1. dibarium ferrite (No. 15): r²SCAN+rVV10 net spin moment 0.00 μ_B/atom
2. Li4NCl (R-3m): HSE06 net spin moment 0.00 μ_B/atom